Calculations on Ir8Te5S7 (P1) (+2.4% biaxial strain in the (001) plane) with r2SCAN meta-GGA yield a reflectance at 589 nm of 48.47 %, a refractive index at 589 nm of 4.149, an extinction coefficient at 589 nm of 2.387, a refractive index at 193 nm of 1.760 and an extinction coefficient at 193 nm of 2.106.

Calculations on Ba2AuSe2Br (R-3m) with SCAN (remark: doubtful) yield a hole mass (harmonic mean over directions) of 1.902 m_e.

Calculations on monoclinic ordered Sn₀.₅Ge₀.₅O (Pc, no. 7) (+1% (010) biaxial strain) with rev-vdW-DF2 yield a median energy of the optical transitions of 4.655 eV, an energy relative to the unstrained cell of 0.320 meV/atom and a mean in-plane stress, positive in tension of 0.468 GPa.

Calculations on Nb4Ru5Cu (C2/m) with PET-MAD-S 1.6 (machine-learned potential) yield a volume of 15 Å³ per atom.

With DFT (PBEsol), we obtain for hexagonal SrAu₃Ni₂ (P6/mmm, no. 191) a net moment of 0.0 μB per atom.

Calculations on tetragonal Ba₂SrAlO (P4/mmm, no. 123) with DFT-LDA yield a volume of 29 Å³ per atom.

With PET-OMat-S+D3(BJ) (machine-learned potential), we obtain for triclinic C₁₀H₂₀MgO₁₂ (P1̄, no. 2) (remark: without LO-TO splitting) a top optical phonon of 3510 cm⁻¹.

Calculations on rhombohedral Mg₃CdZn₃O₇ (R3m, no. 160) with r2SCAN meta-GGA yield a mean electron mass of 0.31 electron masses.

Calculations on orthorhombic C₂N₂O (Pbca, no. 61) with r²SCAN+D3(BJ) yield a volume of 14 Å³ per atom.

Calculations on cubic NaYCo₄O₈ (F4̄3m, no. 216) ((001)-plane biaxial strain: -3%, cell clamped out of plane) with r2SCAN meta-GGA yield a mean distance to the nearest neighbour of 1.918 Å, a shortest distance from Y to its first shell of neighbours of 2.061 Å and a longest distance from Y to its first shell of neighbours of 2.061 Å.

Calculations on triclinic Mg₂MnN₃ (P1̄, no. 2) (uniaxially strained by -2% along [001]) with DFT (PBEsol) yield a largest spin moment on one atom of 0.936 μB, an energy relative to the unstrained cell of 1.330 meV/atom and a uniaxial stress, positive in tension of -2.091 GPa.

As measured, unstrained As2Te3 (C2/m) has a band gap of 1.0 eV (298 K). Calculations on monoclinic As₂Te₃ (uniaxially strained by +3% along [001]) with PBEsol+D3 yield a calculated smallest direct gap of 0.514 eV.